DFT results

Task: estimate the LAK on r2SCAN geometries result for an O atom (bonded to 2 In and 1 Zn; 3.93 Å from the defect) at an O vacancy with one H 2.2 Å away (charge -1; as H on metal; the missing O was bonded to 2 In and 1 Ga; the metals nearest to the vacant site are In at 1.4 Å, In at 1.9 Å, Ga at 2.9 Å, Zn at 3.0 Å and Ga at 3.1 Å) in a-InGaZnO4 (low density, 5.53 g/cc) (remark: such values missed their lab check; a learned potential made the glass; it may ionize in a larger cell; metals trap two of the electrons, and in HSE06 such forms are almost never as stable as charge +1).
Answer: electric quadrupole coupling constant C_Q of the O-17 nucleus 3.65 MHz

Task: estimate the HSE06 on r2SCAN geometries result for an O atom (bonded to 3 In and 1 Ga; 3.18 Å from the defect) at an O vacancy (charge 0; the missing O was bonded to 2 In and 1 Ga; nearest metals Ga at 1.6 Å, In at 2.0 Å, In at 2.3 Å, In at 3.6 Å and In at 3.7 Å) in amorphous indium-gallium oxide (1:1 In:Ga) (remark: such values missed their lab check; a learned potential made the glass).
Answer: electric quadrupole coupling constant C_Q of the O-17 nucleus 1.37 MHz

Task: estimate the LAK on r2SCAN geometries result for an O atom (bonded to 2 Ga and 1 Zn; 3.15 Å from the defect) at an O vacancy holding one H (charge -1; as H on metal; the missing O was bonded to 3 Ga; nearest metals Ga at 1.5 Å, Ga at 1.7 Å, Ga at 2.1 Å, Zn at 3.6 Å and Ga at 3.6 Å) in amorphous gallium-zinc oxide (2:1 Ga:Zn) (remark: such values missed their lab check; a learned potential made the glass; metals trap two of the electrons).
Answer: electric quadrupole coupling constant C_Q of the O-17 nucleus 5.03 MHz

Q: What does HSE06 on r2SCAN geometries give for an O atom (bonded to 2 In and 2 Zn; 3.66 Å from the defect) at an O vacancy (charge 0; the missing O was bonded to 2 In and 2 Zn; nearest metals Zn at 1.8 Å, In at 1.9 Å, Zn at 2.1 Å, In at 2.4 Å and Ga at 3.4 Å) in amorphous 4:2:3 indium-gallium-zinc oxide (remark: such values missed their lab check; a learned potential made the glass)?
A: The electric quadrupole coupling constant C_Q of the O-17 nucleus is 1.71 MHz.

Task: estimate the LAK on r2SCAN geometries result for an O atom (bonded to 2 In and 1 Ga; 2.79 Å from the defect) at an O vacancy (charge 0; the missing O was bonded to 3 In and 1 Zn; nearest metals In at 1.8 Å, In at 2.1 Å, Zn at 2.4 Å, In at 2.4 Å and Ga at 2.9 Å) in amorphous 3:1:1 indium-gallium-zinc oxide (remark: such values missed their lab check; a learned potential made the glass).
Answer: electric quadrupole coupling constant C_Q of the O-17 nucleus 5.77 MHz

Q: What does LAK on r2SCAN geometries give for an O atom (bonded to 1 In and 3 Zn at 1.97 to 2.23 Å) in amorphous In-Zn oxide (In:Zn = 1:1) (defect-free, quenched sample 5) (remark: such values missed their lab check; a learned potential made the glass)?
A: The electric quadrupole coupling constant C_Q of the O-17 nucleus is -1.70 MHz.

Q: What does r2SCAN give for an O atom (bonded to 1 In and 2 Zn; 1.86 Å from the defect) at an O vacancy holding two H (charge +2; as one H on metal and a hydroxyl; the missing O was bonded to 4 Zn; nearest metals Zn at 1.9 Å, Zn at 1.9 Å, Zn at 2.1 Å, Zn at 3.2 Å and Zn at 3.4 Å) in amorphous indium-zinc oxide (1:3 In:Zn) (remark: such values missed their lab check; a learned potential made the glass)?
A: The electric quadrupole coupling constant C_Q of the O-17 nucleus is 4.27 MHz and the electric field gradient asymmetry parameter is 0.43.

Q: What does LAK on r2SCAN geometries give for an O atom (bonded to 3 In and 1 Zn at 1.91 to 2.26 Å) in amorphous indium-zinc oxide (5:1 In:Zn) (defect-free quenched configuration #6) (remark: such values missed their lab check; a learned potential made the glass)?
A: The electric quadrupole coupling constant C_Q of the O-17 nucleus is -1.83 MHz.

Q: What does HSE06 on r2SCAN geometries give for an O atom (bonded to 1 In and 2 Zn; to 1 In and 3 Zn without the defect; 1.89 Å from the defect) at an O vacancy (charge +2; the missing O was bonded to 3 In and 1 Zn; nearest metals Zn at 2.0 Å, In at 2.2 Å, In at 2.6 Å, Zn at 2.8 Å and In at 3.2 Å) in amorphous In-Ga-Zn oxide (In:Ga:Zn = 2:1:2) (remark: such values missed their lab check; a learned potential made the glass)?
A: The electric quadrupole coupling constant C_Q of the O-17 nucleus is 5.24 MHz.

Task: estimate the HSE06 on r2SCAN geometries result for an O atom (bonded to 2 In and 1 Ga; 2.52 Å from the defect) at an O vacancy holding two H (charge 0; as two H on metals; the missing O was bonded to 1 In, 2 Ga and 1 Zn; nearest metals Ga at 2.0 Å, Ga at 2.2 Å, In at 2.3 Å, Zn at 2.8 Å and Ga at 3.4 Å) in amorphous 2:3:1 indium-gallium-zinc oxide (remark: such values missed their lab check; a learned potential made the glass).
Answer: electric quadrupole coupling constant C_Q of the O-17 nucleus 3.55 MHz

Task: estimate the r2SCAN with semicore states result for an O atom (bonded to 1 In and 2 Ga at 1.82 to 2.05 Å) in amorphous indium-gallium oxide (1:2 In:Ga) (defect-free quenched configuration #8) (remark: such values missed their lab check; a learned potential made the glass).
Answer: electric quadrupole coupling constant C_Q of the O-17 nucleus 4.84 MHz

Task: estimate the LAK on r2SCAN geometries result for an O atom (bonded to 1 In and 3 Zn; 3.49 Å from the defect) at an O vacancy holding one H (charge +1; as H on metal; the missing O was bonded to 3 In and 1 Zn; nearest metals Zn at 2.0 Å, In at 2.3 Å, In at 2.4 Å, In at 2.8 Å and In at 2.8 Å) in amorphous 5:1:6 indium-gallium-zinc oxide (remark: such values missed their lab check; a learned potential made the glass).
Answer: electric quadrupole coupling constant C_Q of the O-17 nucleus -1.42 MHz